{"compound": "amorphous Zr50Hf30La20 oxide", "method": "r²SCAN+rVV10", "remark": "a learned potential made the glass", "harmonic lattice specific heat C_V at 500 K [J g⁻¹ K⁻¹]": 0.415, "harmonic lattice specific heat C_V at 600 K [J g⁻¹ K⁻¹]": 0.428}
{"compound": "a-Zr–Ta–Nb–O (19.1 at.% Zr, 10.3 at.% Ta, 1.9 at.% Nb and 68.7 at.% O)", "method": "r²SCAN+rVV10", "remark": "a learned potential made the glass", "harmonic lattice specific heat C_V at 100 K [J g⁻¹ K⁻¹]": 0.154, "harmonic lattice specific heat C_V at 150 K [J g⁻¹ K⁻¹]": 0.236, "harmonic lattice specific heat C_V at 200 K [J g⁻¹ K⁻¹]": 0.300, "harmonic lattice specific heat C_V at 250 K [J g⁻¹ K⁻¹]": 0.347, "harmonic lattice specific heat C_V at room temperature [J g⁻¹ K⁻¹]": 0.382, "harmonic lattice specific heat C_V at 400 K [J g⁻¹ K⁻¹]": 0.428}
{"compound": "FeYB metallic glass (atomic ratio Fe:Y:B = 60:8:32)", "method": "r²SCAN", "remark": "a learned potential made the glass", "harmonic lattice specific heat C_V at 100 K [J g⁻¹ K⁻¹]": 0.225, "harmonic lattice specific heat C_V at 150 K [J g⁻¹ K⁻¹]": 0.326, "harmonic lattice specific heat C_V at 200 K [J g⁻¹ K⁻¹]": 0.393, "harmonic lattice specific heat C_V at 250 K [J g⁻¹ K⁻¹]": 0.437, "harmonic lattice specific heat C_V at room temperature [J g⁻¹ K⁻¹]": 0.468, "harmonic lattice specific heat C_V at 400 K [J g⁻¹ K⁻¹]": 0.504}
{"compound": "a-Zn–In–O (30.9 at.% Zn, 15.2 at.% In and 53.8 at.% O)", "method": "r²SCAN+rVV10", "remark": "a learned potential made the glass", "harmonic lattice specific heat C_V at 500 K [J g⁻¹ K⁻¹]": 0.494, "harmonic lattice specific heat C_V at 600 K [J g⁻¹ K⁻¹]": 0.507}
{"compound": "amorphous Si65N25H10 at 2.243 g/cm³", "method": "r²SCAN+rVV10", "remark": "a learned potential made the glass", "harmonic lattice specific heat C_V at 100 K [J g⁻¹ K⁻¹]": 0.257, "harmonic lattice specific heat C_V at 150 K [J g⁻¹ K⁻¹]": 0.427, "harmonic lattice specific heat C_V at 200 K [J g⁻¹ K⁻¹]": 0.565, "harmonic lattice specific heat C_V at 250 K [J g⁻¹ K⁻¹]": 0.673, "harmonic lattice specific heat C_V at room temperature [J g⁻¹ K⁻¹]": 0.756, "harmonic lattice specific heat C_V at 400 K [J g⁻¹ K⁻¹]": 0.870}
{"compound": "amorphous Sb45Ge18S31Se6", "method": "r²SCAN+rVV10", "remark": "a learned potential made the glass", "harmonic lattice specific heat C_V at 500 K [J g⁻¹ K⁻¹]": 0.295, "harmonic lattice specific heat C_V at 600 K [J g⁻¹ K⁻¹]": 0.297}
{"compound": "a-Al–Ge–Te–O (11.3 at.% Al, 2.5 at.% Ge, 21.5 at.% Te and 64.8 at.% O)", "method": "r²SCAN+rVV10", "remark": "a learned potential made the glass", "harmonic lattice specific heat C_V at 100 K [J g⁻¹ K⁻¹]": 0.195, "harmonic lattice specific heat C_V at 150 K [J g⁻¹ K⁻¹]": 0.277, "harmonic lattice specific heat C_V at 200 K [J g⁻¹ K⁻¹]": 0.342, "harmonic lattice specific heat C_V at 250 K [J g⁻¹ K⁻¹]": 0.393, "harmonic lattice specific heat C_V at room temperature [J g⁻¹ K⁻¹]": 0.431, "harmonic lattice specific heat C_V at 400 K [J g⁻¹ K⁻¹]": 0.483}
{"compound": "a-AsSeS (atomic ratio As:Se:S = 7:60:33)", "method": "r²SCAN+rVV10", "remark": "a learned potential made the glass", "harmonic lattice specific heat C_V at 100 K [J g⁻¹ K⁻¹]": 0.257, "harmonic lattice specific heat C_V at 150 K [J g⁻¹ K⁻¹]": 0.309, "harmonic lattice specific heat C_V at 200 K [J g⁻¹ K⁻¹]": 0.339, "harmonic lattice specific heat C_V at 250 K [J g⁻¹ K⁻¹]": 0.356, "harmonic lattice specific heat C_V at room temperature [J g⁻¹ K⁻¹]": 0.366, "harmonic lattice specific heat C_V at 400 K [J g⁻¹ K⁻¹]": 0.378}